Computed values

Within r2SCAN + spin-orbit coupling, hole-type charge carriers in alpha-LiFeO2-type InLiO2 is found to have a Seebeck coefficient at 600 K and a carrier concentration of 1e+18 cm⁻³ of 770 μV/K, a Seebeck coefficient at 600 K and a carrier concentration of 1e+19 cm⁻³ of 572 μV/K, a Seebeck coefficient at 600 K and a carrier concentration of 1e+20 cm⁻³ of 375 μV/K and a Seebeck coefficient at 600 K and a carrier concentration of 1e+21 cm⁻³ of 191 μV/K.